clean TiN (100) facet, reaction [C11H19O2]* + Mo(CO)6 → [C11H19O2]Mo(CO)5* + CO at a full inhibitor layer of 2,2,6,6-tetramethyl-3,5-heptanedione (enol) (bound by Hthd → C11H19O2* + ½ H2; 1.7 per nm²), 1.78 nm² supercell | r2SCAN+rVV10 (remark: not checked against measurements; from a constrained structure, not a true saddle; its electronic state is in doubt) | activation barrier (from the adsorbed state) 2.19 eV